Computed values

Q: What does DFT-r2SCAN give for tetragonal Zr2Ta2NbAl15 (I4mm, No. 107)?
A: The total magnetic moment per atom is 0.00 μB/atom.

Q: What does DFT-r2SCAN give for LuScO3 (R3c)?
A: The total magnetic moment per atom is 0.00 μB/atom.

Q: What does DFT-PBEsol give for orthorhombic MgNb2O4 (Pbcm, No. 57)?
A: The total magnetic moment per atom is 0.00 μB/atom.

Q: What does DFT-r2SCAN give for tetragonal LaReN2 (P4/mmm, No. 123)?
A: The total magnetic moment per atom is 0.00 μB/atom.

Task: estimate the DFT-r2SCAN result for monoclinic Tl3Sr2YO8 (P2_1/m, No. 11).
Answer: total magnetic moment per atom 0.00 μB/atom

Task: estimate the r2SCAN+rVV10 result for monoclinic Al2Si8C9O (P2_1, No. 4).
Answer: total magnetic moment per atom 0.00 μB/atom

Q: What does DFT-r2SCAN give for rhombohedral Ti3NbC3H (R3m, No. 160)?
A: The total magnetic moment per atom is 0.00 μB/atom.

Q: What does DFT-r2SCAN give for Bi2ReO6 (I4/mmm) (remark: the magnetic order is undecided)?
A: The total magnetic moment per atom is 0.00 μB/atom.

Q: What does DFT-r2SCAN give for hexagonal rhenium monocarbide (P-6m2, No. 187)?
A: The total magnetic moment per atom is 0.00 μB/atom.

Task: estimate the DFT-r2SCAN result for hexagonal W4Mn3Fe5 (P-6m2, No. 187).
Answer: total magnetic moment per atom 0.72 μB/atom

Task: estimate the DFT-r2SCAN result for tetragonal Pa2HfSiN2 (I-4m2, No. 119).
Answer: total magnetic moment per atom 0.00 μB/atom

Task: estimate the DFT-r2SCAN result for rhombohedral CaThB2N4 (R32, No. 155).
Answer: total magnetic moment per atom 0.00 μB/atom

Task: estimate the DFT-r2SCAN result for cubic ScTi3Fe4Sb4 (P-43m, No. 215).
Answer: total magnetic moment per atom 0.41 μB/atom

Q: What does DFT-PBEsol give for Tl2Cu2ZrTiTe6 (C2/m)?
A: The total magnetic moment per atom is 0.00 μB/atom.

Q: What does DFT-PBEsol give for orthorhombic Nb2IrB2 (Cmmm, No. 65)?
A: The total magnetic moment per atom is 0.00 μB/atom.

Task: estimate the DFT-r2SCAN result for Hf3InB4 (P-6m2).
Answer: total magnetic moment per atom 0.00 μB/atom

Task: estimate the DFT-r2SCAN result for rhombohedral Sc2B2O (R-3m, No. 166).
Answer: total magnetic moment per atom 0.00 μB/atom

Q: What does DFT-r2SCAN give for orthorhombic CoNi3 (Pmma, No. 51)?
A: The total magnetic moment per atom is 1.02 μB/atom.
Experiment gives CoNi3 (Fm-3m) a saturation moment per atom of 0.9 μB (extrapolated to 0 K and infinite field, magnetic induction).

Q: What does DFT-r2SCAN give for tetragonal Zn5O4 (P-4m2, No. 115)?
A: The total magnetic moment per atom is 0.00 μB/atom.

Q: What does DFT-r2SCAN give for orthorhombic HfZr3Si8 (Pmm2, No. 25)?
A: The total magnetic moment per atom is 0.00 μB/atom.

Q: What does DFT-r2SCAN give for Ti4Mn3Fe5 (P-6m2)?
A: The total magnetic moment per atom is 0.88 μB/atom.

Task: estimate the DFT-PBEsol result for L12 trititanium aluminide.
Answer: total magnetic moment per atom 0.00 μB/atom

Task: estimate the DFT-r2SCAN result for hexagonal Ti9Zn3Ga2C4 (P-6m2, No. 187) (remark: the magnetic order is undecided).
Answer: total magnetic moment per atom 0.07 μB/atom

Q: What does DFT-r2SCAN give for hexagonal Ta8Ni7B6 (P-6, No. 174) (remark: the magnetic order is undecided)?
A: The total magnetic moment per atom is 0.00 μB/atom.

Task: estimate the r2SCAN+rVV10 result for hexagonal Hf6CuSn2 (P-62m, No. 189).
Answer: total magnetic moment per atom 0.00 μB/atom

Q: What does DFT-r2SCAN give for orthorhombic TaNiAl (Cmcm, No. 63) (remark: the magnetic order is undecided)?
A: The total magnetic moment per atom is 0.00 μB/atom.

Task: estimate the DFT-r2SCAN result for hexagonal TiMoB4 (P6/mmm, No. 191).
Answer: total magnetic moment per atom 0.00 μB/atom

Task: estimate the DFT-r2SCAN result for orthorhombic Bi2Re3O12 (Aea2, No. 41).
Answer: total magnetic moment per atom 0.00 μB/atom

Q: What does DFT-r2SCAN give for hexagonal ThTa3Ni2 (P6/mmm, No. 191)?
A: The total magnetic moment per atom is 0.00 μB/atom.

Task: estimate the DFT-r2SCAN result for cubic Ca4SbTe3 (Pm-3m, No. 221).
Answer: total magnetic moment per atom 0.00 μB/atom

Task: estimate the DFT-r2SCAN result for sapphire (aluminium oxide).
Answer: total magnetic moment per atom 0.00 μB/atom

Task: estimate the r2SCAN+rVV10 result for hexagonal Lu6CuSn2 (P-62m, No. 189).
Answer: total magnetic moment per atom 0.43 μB/atom